Computed values

Calculations on the neutral In_Y defect (next to 6 In, 3 Pd and 5 Rh) in In2PdRh3Y2 (P3m1, No. 156) (32-atom host supercell) with r2SCAN+rVV10 yield a mean density of states in a window of roughly ±0.4 eV centred on EF of 0.558 states/eV per atom.
Calculations on Au2Nb3Zr3 (R32, No. 155) with optB88-vdW yield a mean density of states in a window of roughly ±0.4 eV centred on EF of 0.813 states/eV per atom.
Calculations on the Hf_Ti defect (15-fold site) in Co7Nb4Ti2 (R3m, No. 160) (substituted fraction x = 1/8) with r2SCAN+rVV10 yield a mean density of states in a window of roughly ±0.4 eV centred on EF of 1.061 states/eV per atom, a degree of spin polarisation around EF of -5.26 %, a total spin magnetic moment of the cell of 36.47 μ_B and a maximum local spin moment of 1.833 μ_B.
Calculations on the Ge_Al defect in hexagonal close-packed Al (x_Ge = 3.12%) with hybrid DFT (HSE06) yield a mean density of states in a window of roughly ±0.4 eV centred on EF of 0.363 states/eV per atom.
Calculations on the Cu_Zn defect in ZnIrSrO5 (C2/c, No. 15) (substituted fraction x = 1/4) with DFT (r2SCAN) yield a mean density of states in a window of roughly ±0.4 eV centred on EF of 0.265 states/eV per atom, a degree of spin polarisation around EF of 25.96 %, a total spin magnetic moment of the cell of 10.69 μ_B and a maximum local spin moment of 1.215 μ_B.
Calculations on Au8Ga2Sb (C2/m) with PBEsol+D3(BJ) (remark: doubtful: the k-mesh, or the interpolation on it, may be too coarse) yield a mean density of states in a window of roughly ±0.4 eV centred on EF of 0.305 states/eV per atom.
With DFT-PBEsol, we obtain for the Ga_Al defect in MoSi2-type AlAu2 (I4/mmm, No. 139) (substituted fraction x = 1/16) a mean density of states in a window of roughly ±0.4 eV centred on EF of 0.250 states/eV per atom.
With DFT (LDA), we obtain for P substituting for C (next to 4 Ge) in SnGe5C2 (Cm) (1 in 8) a mean density of states in a window of roughly ±0.4 eV centred on EF of 0.122 states/eV per atom.
With DFT-PBEsol, we obtain for the Na_Li defect in InMgLi2 (Fm-3m, No. 225) (substituted fraction x = 1/16) a mean density of states in a window of roughly ±0.4 eV centred on EF of 0.308 states/eV per atom.
With DFT-PBEsol, we obtain for Ga substituting for Al in NbAuAl (P-6m2) (1 in 12) a mean density of states in a window of roughly ±0.4 eV centred on EF of 0.627 states/eV per atom.
Calculations on the neutral v_Si defect (site 2 of 5) in SnSi5CGe5 (Pmm2, No. 25) (48-atom host supercell) with HSEsol yield a mean density of states in a window of roughly ±0.4 eV centred on EF of 0.138 states/eV per atom.
Calculations on the neutral Cu_Al defect (site 5 of 5) in Al5Cu5Ag2 (P3m1, No. 156) (48-atom host supercell) with DFT-PBEsol yield a mean density of states in a window of roughly ±0.4 eV centred on EF of 0.322 states/eV per atom.
Calculations on the Fe_Co defect in Ga9Co2Sr (P6/mmm, No. 191) (substituted fraction x = 1/4) with DFT (r2SCAN) yield a mean density of states in a window of roughly ±0.4 eV centred on EF of 0.228 states/eV per atom.
With HSEsol, we obtain for the neutral Se_i defect in Sn2Hf3Se5Te5 (P1, No. 1) (30-atom host supercell) a mean density of states in a window of roughly ±0.4 eV centred on EF of 0.202 states/eV per atom.
With DFT-PBEsol, we obtain for the neutral v_S defect (next to 2 Cd and 4 Mg) in Cd2Mg2S3Se (Cmmm, No. 65) (32-atom host supercell) a mean density of states in a window of roughly ±0.4 eV centred on EF of 0.052 states/eV per atom.
Calculations on the neutral v_Ni defect (next to 4 Al, 4 Cu and 6 Ni) in Al2CuNi3 (P4/mmm, No. 123) (24-atom host supercell) with DFT-PBEsol (remark: doubtful: the average over energy may be far from the value at the Fermi level itself, and can even change the other way) yield a mean density of states in a window of roughly ±0.4 eV centred on EF of 0.463 states/eV per atom.